First-principles data

compound	space group	case	theory	remark	result	experiment
Au2MnGeSe4	I-42m, #121	-	LDA	-	calculated E_g 0.00 eV	-
Ca3PdGa3Ge2	P-62m, #189	+1% biaxial strain in the (0001) plane	GGA-PBEsol	-	atomic volume 20.0 Å³/atom	-
Cu2ZnGeSe4	Pmn21	+1.6% biaxial strain in the (100) plane, other dimensions held	vdW-DF2	doubtful: the gap is so narrow that the bands may be crossed or inverted	calculated E_g 0.07 eV	unstrained Cu2ZnGeSe4 (tetragonal): band gap 1.63 eV
Sc3CP	Cmcm, #63	-	r²SCAN-L	-	D(E) averaged from about 0.2 eV below to about 0.2 eV above E_F 0.805 states/eV per atom	-
potassium hexaiodotellurate (K2TeI6)	R-3, #148	-	rVV10	-	lowest q = 0 optical phonon frequency ν_opt (minus sign if imaginary) 23.55 cm⁻¹	-
C3NH5Br	-	sheet	HSE	-	EA 2.21 eV	-
NbWMn2	P4/mmm, #123	P4/mmm order with 67% unlike pairs	GGA-PBEsol	-	ΔH_f -0.03 eV/atom	-
Y3SiN	Pm-3m	on the lattice of Y3GeN	GGA-PBEsol	-	average nearest-neighbor distance 2.522 Å; Si-site bond length averaged over the 12 nearest neighbours 3.294 Å	-
SrYAuSe3	Cmcm	-	r²SCAN	-	ΔH_f -1.70 eV/atom	-
NaGaGeO4	I-4	-	PBEsol+D3(BJ)	doubtful: it relaxed to a cell whose proportions differ from the given one's by over 8%; without LO-TO splitting	ω_max(Γ) 771 cm⁻¹	-
Sn9Si7	P3m1	-0.75% biaxial strain in the (0001) plane	r²SCAN	-	atomic volume 27.8 Å³/atom	-
MgLa2ZrO6	R-3, #148	+1.5% biaxial strain in the (0001) plane, other dimensions held	HSE06+BSE	doubtful	electron–hole binding energy of the lowest direct excitonic state 0.679 eV; energy of the lowest optically active exciton 5.316 eV; strong-absorption onset (α = 10 μm⁻¹) 5.429 eV; spectral reflectance at 589 nm 13.36 %; real refractive index (589 nm) 2.152	-
MgGa2Te4	I422, #97	at 2 GPa	GGA-PBEsol	-	D(E) averaged from about 0.2 eV below to about 0.2 eV above E_F 0.103 states/eV per atom	-
UZn2P2O10	C2/m, #12	-	GGA-PBEsol	-	K_0 86 GPa	-
Cs2InBr5	P4/mmm, #123	-	HSE	-	density 3.783 g/cm^3; average nearest-neighbor distance 2.982 Å; unit-cell edge length a 7.871 Å; unit-cell edge length c 5.528 Å; mean distance between the Br site and its first-shell neighbors 2.687 Å	-
InSiS3	P-31m, #162	-	rev-vdW-DF2	-	atomic volume 22.0 Å³/atom	-
Hf2PtNiSi4	Pm, #6	+1.5% biaxial strain in the (001) plane, other dimensions held	r²SCAN	-	average nearest-neighbor distance 2.522 Å; minimum distance from Hf to its nearest neighbors 2.705 Å; d_max from Hf to its first coordination shell 3.572 Å	-
PtLi	Pmmn, #59	-	LDA	-	calculated E_g 0.00 eV	-
ZnLuAlSe4	I-4	-	HSEsol	-	strong-absorption onset (α = 10 μm⁻¹) 4.038 eV; spectral reflectance at 589 nm 19.45 %; real refractive index (589 nm) 2.578; extinction coefficient k at 589 nm 0.000; real refractive index (193 nm) 2.330; extinction coefficient k at 193 nm 2.095	-
Cu2CdSnS3Se	P1, #1	-	B3LYP	doubtful: it includes the strain energy of another functional's geometry	configurational energy relative to the ordered Cm structure containing 67% unlike pairs 6.696 meV atom⁻¹	-
ordered Hg0.75Mg0.25S	Amm2, #38	+3.6% shear strain between [001] and [010]	BEEF-vdW	-	calculated E_g 0.23 eV	-
Nb2V3N5	P-6m2, #187	-	PET-OMat-S (machine-learned potential)	without LO-TO splitting	ω_max(Γ) 655 cm⁻¹	-
MnHgF2	C2/m	+2% biaxial strain in the (001) plane	HSE	-	largest on-site spin moment 4.649 μB	-
ScMo5	C2/m, #12	-	GGA-PBEsol	-	K_0 217 GPa	-